Simulation summary

Crystal, Space group, System, Functional, Remark, Result, experiment
Al₄AsSe₃, I4/mmm, in the Al₄AsS₃ lattice, DFT-PBEsol, without LO-TO splitting, highest optical phonon frequency at Γ 299 cm^-1, -
TiNb2Mo3, P4/mmm, -, r2SCAN+SOC, -, density of electronic states g(E) within roughly 0.2 eV on either side of the Fermi level 1.084 states/eV per atom, -
Ba₂TeCl₂, P3̄m1, -, DFT (LDA), -, elastic stiffness coefficient c33 55.42 GPa; elastic stiffness coefficient c44 21.67 GPa; ν_VRH 0.336; aggregate compressional wave velocity VP 3.690 km s⁻¹; vt (polycrystal) 1.833 km s⁻¹; Debye temperature ΘD from the average sound velocity 189.5 K, -
tetragonal PbTiO3, P4mm, -, revTPSS, -, calculated direct band gap 2.863 eV, -
CuTlTe2, I-42d, -, DFT-HSE06, -, density of electronic states g(E) within roughly 0.2 eV on either side of the Fermi level 0.015 states/eV per atom, -
MgCd2HgSe4, I-42m, -, GLLB-SC, -, mh* (harmonic average over directions) 0.300 mₑ, -
Ag2HgBr2I2, P1, "+1.5% biaxial strain in the (010) plane, other dimensions held", revM11, -, calculated direct band gap 6.707 eV, -
ZrIr₂Cu, P4/mmm, -, DFT-PBEsol, -, (ρλ)_avg over directions 10.69 10⁻¹⁶ Ω m²; in-plane ρλ product 8.653 10⁻¹⁶ Ω m²; ρλ product along [001] 20.17 10⁻¹⁶ Ω m²; ν_VRH 0.303; aggregate compressional wave velocity VP 5.061 km s⁻¹; vt (polycrystal) 2.688 km s⁻¹, -
nickel monoaluminide, C2/m, -, DFT-r2SCAN, -, crystallographic density Dx 5.965 g/cc; mean nearest-neighbor separation 2.439 Å; unit-cell edge length a 8.703 Å; length of lattice vector b 2.834 Å; cell parameter along the c axis 4.052 Å; lattice parameter β (conventional cell) 107.3 deg, NiAl (Pm-3m): density = 5.86 g/cm³
Sr2Au2ZnSi5, Amm2, -1% uniaxial strain along [100], DFT-r2SCAN, -, atomic volume 19.6 Å³/atom, -
ordered BeS₀.₅Se₀.₅, P4̄m2, -1% isotropic strain within the (100) plane, PBEsol0, -, calculated band gap Eg 3.94 eV, -
TaNbC, P31m, -, DFT-r2SCAN, -, formation energy per atom -0.64 eV atom⁻¹, -